DFT results

Crystal	System	Method	Remark	Result
perovskite CaTiO3 with 1 La for Ca and 1 N for O in 8 formula units	lowest arrangement found, stress-free, space group P1, pseudocubic axes a ≤ b ≤ c	r2SCAN+rVV10	not checked against measurements; the perovskite cell's tilts and polarity may come from its cation order	average inter-octahedral bond angle at the shared anions 155.2 degrees; largest departure of a unit-cell angle from 90° 0.7 degrees
potassium- and Ta-codoped perovskite CaTiO₃ (1 K for Ca, 1 Ta for Ti, 8 f.u.)	one quasi-random cell, stress-free, space group P1, pseudocubic axes a ≤ b ≤ c	r2SCAN+rVV10	not checked against measurements; the perovskite cell's tilts and polarity may come from its cation order	average inter-octahedral bond angle at the shared anions 156.4 degrees; largest departure of a unit-cell angle from 90° 0.7 degrees
Ruddlesden-Popper Ba5Hf4O13	stress-free, space group Ccce, the ideal Ruddlesden-Popper cell's axes a ≤ b	DFT (LDA)	not checked against measurements; its symmetry isn't settled	average inter-octahedral bond angle at the shared anions 177.3 degrees